interstitial H near the interface of nitrided SiO2 on Si0.75Ge0.25(110) strained to Si, within amorphous SiO₂, 5.1 Å off interface 2, attached to 1 O in charge state q = +1, to 1 Si in charge state q = -1; HISS (remark: one site in one model; shallow levels aren't counted; its depth differs with its charge); stable charge with the Fermi level at the VBM of Si0.75Ge0.25 1 e; stable charge with the Fermi level at the CBM of Si0.75Ge0.25 -1 e